Simulation summary

| formula | space group | system | method | remark | result |
|---|---|---|---|---|---|
| elementary step TiI4* → TiI3* + I* on Al3Ti(110) (Al termination) with CH3CH(CH2)CH3 pre-adsorbed at 3.6 per nm² | - | surface cell area 1.4 nm² | RPBE//rev-vdW-DF2 | it may split as it lands; the reactant is unbound in this method, so this means little | activation energy from the adsorbed reactant 1.19 eV |
| Si0.5Ge0.5(100)-(2×1):Cl with one Cl per dimer atom | - | surface Cl atom (bonded to Ga of the adsorbate; 0.6 Å below the adsorbate-free surface's top heavy atom) beside reacted GaEt3 (split into C4H10ClGa (with Cl from the slab, on Cl) and C2H5 (on Ge)), at a coverage of 0.82/nm² | HSE06 ΔSCF on r2SCAN+rVV10 geometries | its lab check passed, but had no case like this; one random arrangement of the alloy; other products may be lower | Cl 2p3/2 binding energy (referenced to the vacuum level of the adsorbate-free surface, calibrated to one measured line) 203.76 eV |
| gaseous CoCp(chd) | - | name: (1,3-cyclohexadiene)(cyclopentadienyl)cobalt | binary-encounter-Bethe (BEB) theory on Hartree-Fock orbitals with an ωB97M-V threshold | not checked against measurements; its ionization threshold is unsure | total electron ionization cross section at 50 eV 25.0 Å²; total electron ionization cross section at 70 eV 27.0 Å²; total electron ionization cross section at 100 eV 26.9 Å²; total electron ionization cross section at 200 eV 22.2 Å²; total electron ionization cross section at 500 eV 13.5 Å²; total electron ionization cross section at 1000 eV 8.35 Å² |
| reaction Si2Cl6* → 2 SiCl3* on Mo/Si-terminated tetragonal MoSi2(110) | - | - | harmonic transition-state theory on optB88-vdW//rev-vdW-DF2 | the same calculation in rev-vdW-DF2 missed its lab check on barriers; the barrier may be too low, as DFT didn't follow the whole path; it probably has a faster way to split | log₁₀ of the forward rate constant kf (s⁻¹) at 200 °C 10.2; log₁₀ of the forward rate constant kf (s⁻¹) at 300 °C 10.6; log₁₀ of the forward rate constant kf (s⁻¹) at 400 °C 10.9; log10 of the backward rate constant in site⁻¹ s⁻¹ at 300 °C and unit coverages 1.0; log10 of the probability of reaction per surface impingement from the gas at 300 °C 0.0 |
| P42/mnm phase of SnO2 in which phosphorus substitutes for 2.08% of the tin atoms (5.7×10²⁰ dopants per cm³) | - | periodic dopants in the neutral charge state, lattice vectors of the r2SCAN-relaxed undoped host, spin-orbit effects omitted | LAK on r2SCAN geometries | not checked against measurements | εF − εc for the undoped host with a jellium background at matched electron concentration 0.862 eV |
| α-alumina | No. 167 | Ca at the Al position neighboring Ga at the Al position, charge 0, spin 1/2, about C1 symmetry, nucleus: Al with 6 O at 1.85 to 1.97 Å, 1.87 Å from the atom with the most spin | PBEsol on HSE06 geometries | the isotropic part lacks core polarization | a_iso(²⁷Al) -11.3 MHz; ²⁷Al anisotropic hyperfine constant b (A∥ = a + 2b) 0.62 MHz |
| gaseous InH2F | - | name: fluorodihydridoindium | G0W0@ωB97X-D3(BJ)//ωB97X-D3(BJ) | - | vertical ionization energy from occupied level 1 (counted from the HOMO, degenerate levels as one) 11.5 eV |
| molybdenum (Mo) | No. 229 | ordered In-for-Mo substitution (1 per 16 Mo sites), neutral Mo15In supercell, space group Pm-3m, uniaxial tension along [100], transverse stresses relaxed | RPBE | - | true stress σ at a tensile strain of 12.5% 20.2 GPa; true stress σ at a tensile strain of 15% 19.6 GPa |
| Σ3 (112)[1-10] symmetric tilt CSL boundary in CsCl-type RhAl with Rh substituted by Co | - | Rh-site substitution at the loosest site, GB area per solute 0.87 nm² | r2SCAN meta-GGA | not checked against measurements | energy change on moving the solute from a substitutional site in bulk RhAl to the segregation site 0.32 eV |
| interstitial Ir atom in phosphosilicate glass with P/Si ratio 1/8 | - | charge state 0, averaged over cells | DD-PBE0 on r2SCAN geometries | not checked against measurements; the glass is a bond-switching model; a lower path may be missing | barrier to diffuse 10 Å from its lowest-energy site 2.92 eV |
| MnCl2(10-14) facet | - | reaction Mn* + Cl* + H(Me2amd)(g) → Mn(Me2amd)* + HCl(g) (Me2amd = N,N'-dimethylacetamidinate) at a top Mn atom (originally bonded to 5 Cl), 1.58 nm² surface cell | r2SCAN+rVV10 | not checked against measurements | ligand-uptake reaction energy 0.45 eV |
| clean (110) surface of InP | - | surface P atom (bonded to 2 F and N of the adsorbate; 0.8 Å above the adsorbate-free surface's top heavy atom) beside reacted NF3 (split into N (on In and P), 2 × F (on P) and F (on In)), at a coverage of 0.68/nm² | r2SCAN ΔSCF on r2SCAN+rVV10 geometries | its lab check passed, but had no case like this; other products may be lower | P 2p3/2 binding energy (referenced to the vacuum level of the adsorbate-free surface, calibrated to one measured line) 137.71 eV; P 2p3/2 core-level shift with respect to the substrate line 4.39 eV; initial-state contribution to the substrate-referenced phosphorus 2p3/2 binding-energy shift 2.57 eV; relaxation contribution to the P 2p3/2 chemical shift with respect to the substrate peak 1.82 eV |
| interstitial H near the interface of SiO2 on relaxed Si0.25Ge0.75(001) | - | 1.2 Å into the amorphous SiO2 from interface 2, bonded to 1 Ge at charge +1, bonded to 1 Si at charge -1 | HISS | one site in one model; shallow levels aren't counted; its rebonding leaves an atom further out short of a bond; its depth differs with its charge | equilibrium charge state with EF = E_VBM of Si0.25Ge0.75 1 e; charge state with the lowest formation energy for EF at the CBM of Si0.25Ge0.75 -1 e |
| H transfer to the surface (SiH3Cl* → SiH2Cl* + H*) on the Si-terminated (112) slab of tetragonal WSi2 with a preadsorbed Br layer of 6.4 atoms nm⁻² | - | surface cell area 1.24 nm² | RPBE//rev-vdW-DF2 | the layer has a lower arrangement that the search missed; the surface itself rearranges; the layer rearranges into a higher form than its reference, and a lower one may exist | transition-state energy relative to the gas-phase reactant 2.16 eV |
| a-GaZnO (Ga:Zn = 1:5) | - | Zn atom (bonded to 4 O; 3.33 Å from the defect) at an O vacancy (charge +2; the missing O was bonded to 4 Zn; nearest metals Zn at 2.3 Å, Zn at 2.4 Å, Zn at 2.6 Å, Zn at 3.3 Å and Zn at 3.4 Å) | r2SCAN meta-GGA | not checked against measurements; a learned potential made the glass; without the cell's charged background, about 0.2 eV higher per unit of positive charge; with the core hole its sign may differ | Zn 1s binding energy shift in the initial-state approximation, relative to the Zn mean in the pristine film -0.31 eV; initial-state chemical shift of the Zn 1s XPS binding energy from the same atom's defect-free value 0.01 eV |
| amorphous InGaZnO_x (In/Ga/Zn molar ratio 1/1/2) | - | Zn atom (bonded to 4 O; 2.85 Å from the defect) at an O vacancy holding one H (charge -1; as H on metal; the missing O was bonded to 1 In and 3 Zn; nearest metals Zn at 1.7 Å, In at 1.8 Å, Zn at 2.2 Å, Zn at 2.5 Å and Zn at 3.5 Å) | r2SCAN meta-GGA | such values missed their lab check; a learned potential made the glass; it may ionize in a larger cell; metals trap two of the electrons, and in HSE06 such forms are almost never as stable as charge +1 | ⁶⁷Zn quadrupole coupling constant (C_Q) 26.3 MHz; electric field gradient asymmetry parameter 0.72 |
| heavily Br-doped ZnO (P6₃mc) at a doping level of 5.9×10²⁰ cm⁻³ (1.39% of O replaced) | - | periodic dopants in the neutral charge state, lattice vectors of the r2SCAN-relaxed undoped host, spin-orbit effects omitted | r2SCAN meta-GGA | not checked against measurements | relative band velocity at EF (doped/undoped, with the dopant-array band-folding correction) 1; Fermi-surface spectral weight of the unfolded band 98 %; bromine admixture in the band at the Fermi energy 0.6 %; replaced-atom character of the undoped band at the Fermi surface 0.8 % |
| a-InZnO (In:Zn = 1:3) | - | O atom (bonded to 1 In and 3 Zn; 3.37 Å from the defect) at an O vacancy (charge +2; the missing O was bonded to 1 In and 2 Zn; nearest metals Zn at 2.2 Å, In at 2.2 Å, Zn at 2.2 Å, Zn at 2.5 Å and Zn at 2.8 Å) | LAK on r2SCAN geometries | such values missed their lab check; a learned potential made the glass | nuclear quadrupole coupling constant C_Q of ¹⁷O -1.60 MHz |
| a single O adatom on bare WC(0001), ending in W | - | - | transition-state theory on RPBE with r2SCAN+rVV10's prefactor | the same calculation in r2SCAN+rVV10 missed its lab check on barriers | adatom hop rate per path along the easy diffusion direction at 25 °C 0.0019 s⁻¹; adatom hop rate per path along the easy diffusion direction at 100 °C 2.8 s⁻¹; adatom hop rate per path along the easy diffusion direction at 250 °C 12000 s⁻¹; adatom hop rate per path along the easy diffusion direction at 400 °C 1.2e+06 s⁻¹ |
| GeSe (amorphous) | - | reaction Ge-Ge + HCl → Ge-Cl + H-Ge of one molecule with one Ge-Ge bond, at the bond with the lowest TS energy found | rev-vdW-DF2 on r2SCAN+rVV10 geometries | barely checked against measurements; a learned potential made the glass; probably about 0.2 eV too low, to judge by coupled cluster on molecules; the molecule may have easier ways to react; the attacked bond doesn't fully break | energy barrier relative to the most stable pre-reaction complex at the bond 0.82 eV |
| the reaction HCOOH* → CHOH* + O* on Ru(10-15) precovered with 1.8 PhEt per nm² | - | 1.69 nm² cell, PhEt: ethylbenzene | RPBE//rev-vdW-DF2 | an adsorbed state may be short-lived | activation energy from the adsorbed reactant 0.91 eV |
| beta-gallium oxide | - | Au at the Ga position, charge -2, on the Ga site with 6 O at 1.94 to 2.07 Å, atom: O with 2 Ga at 1.86 to 1.88 Å and 1 Au at 2.04 Å, 2.0 Å from the defect | HSE06 ΔSCF on r2SCAN geometries | such values missed their lab check | O 1s binding energy shift with respect to the corresponding site in the pristine bulk -0.97 eV; O 1s core-level shift with respect to the site-averaged pristine bulk value -1.20 eV |
| α-cristobalite SiO2(101) with 4.9 single silanols per nm² | - | band of the O-H stretch of OH bonded to Si (one mode per cell) at the reacting site after the step Ru(chd)(CO)3 → Ru(chd)(CO)2* + CO (chd = 1,3-cyclohexadiene), 1.6 nm² cell | rev-vdW-DF2 | the product may have lower forms | avg. bond length (stretching bonds) 0.972 angstrom |
| Ta(110) slab, initially bare, with Cl surface coverage of 4.3 atoms per square nanometre | - | 0.92 nm² surface cell | r2SCAN+rVV10 | from a provisional projection | mean ICOHP per Cl–Ta bond, added Cl with 3 Ta neighbours -2.48 eV; ICOBI bond index of the Cl–Ta bonds, averaged over added Cl with Ta coordination number 3 0.34 |
| monoclinic HfO2 | P21/c | C on O's site next to Si on Hf's site, on the O site with 3 Hf neighbours at a mean 2.08 Å, net spin 1 μB at charge +3 and 0 μB at charge +2 | r2SCAN meta-GGA | it has rearranged away from the named sites; such values missed their lab check | spectral width of the emission at T = 0 K (e⁻ capture, initial q = +3) 0.54 eV |
| Ga dangling bond (backed by two As and one O) with added NH2 near the interface of Al2O3 on cation-terminated In0.5Ga0.5As(001) | - | In0.5Ga0.5As side of interface 2 with Al2O3 (lower In0.5Ga0.5As(001) face, cation-terminated), distance 0.3 Å | HSE06 hybrid DFT | one site in one model; the passivant also bonds to other atoms | net magnetic moment (spin only) in charge state 0 0.00 μ_B |
| the reaction SiHCl3* → SiHCl2* + Cl* on Si-terminated Mo3Si(110) precovered with 7.4 Br per nm² | - | 1.35 nm² cell | rev-vdW-DF2 | this method missed its lab check on clean surfaces' barriers; the barrier may be too high, as the path starts above the reactants' lowest state; the layer rearranges into a higher form than its reference, and a lower one may exist; a lower path may have been missed | activation energy from the adsorbed reactant 2.23 eV; transition-state energy relative to the gas-phase reactant 1.91 eV |
| splitting of Ni(CH2CHCH2)2* into Ni(CH2CHCH2)* and CH2CHCH2* on the silicon-terminated (111) face of NiSi2 already carrying 5.2 adsorbed iodine atoms per square nanometer | - | surface cell area 1.15 nm² | harmonic transition-state theory on RPBE//rev-vdW-DF2 | may be too fast, as any rise to the separated fragments isn't counted; the reactant is unbound in this method, so this means little | log₁₀ of the forward rate constant kf (s⁻¹) at 200 °C 12.8; log₁₀ of the forward rate constant kf (s⁻¹) at 300 °C 12.9; log₁₀ of the forward rate constant kf (s⁻¹) at 400 °C 13.0 |
| CuAu-I ordered InGaAs2 | P-4m2 | Cr on Ga's site, an ordered alloy, in its lowest form at each charge | r2SCAN meta-GGA | not checked against measurements | lowest diagonal component of the elastic dipole tensor in its principal axes, for charge state -1 and a Fermi level at the valence band edge (positive if it swells the crystal) -1.5 eV; middle principal elastic dipole moment at charge -1, Fermi level at VBM (sign convention: positive expands the crystal) 1.7 eV; elastic dipole tensor, max. principal value (q = -1, EF at VBM, > 0 for expansion) 1.7 eV |
| gas-phase silylation Pt(CH3)2(COD) + SiH2Cl2 → Pt(SiHCl2)(CH3)(COD) + CH4 | - | cod: 1,5-cyclooctadiene | PBE0-D3(BJ)//ωB97X-D3(BJ) | not checked against measurements | enthalpy change of the reaction at 298 K -130.9 kJ/mol |
| a-InGaZnO4 with 6.9 surface OH sites per nm² | - | gain peak (mostly the wag of CH2 bonded to C and O) in the infrared difference spectrum (after less before, reacting groups only, field normal to the surface, 20 cm-1 line width) of the step O-H* + Si(OEt)4 → O-Si(OEt)3* + EtOH, cell area 1.2 nm² | r2SCAN+rVV10 | such values missed their lab check in r2SCAN+rVV10; one small patch, and a learned potential made the glass; the product may have lower forms | harmonic wavenumber 1402 1/cm |
| Y interstitial in a-Ni50Ta50 | - | starting positions at the largest voids, after relaxation, mean over sites | r2SCAN meta-GGA | this method missed its lab check; a learned potential made the glass; other atoms move most in some hops; single hops understate the barrier to diffusion | lowest barrier for a single hop 1.91 eV |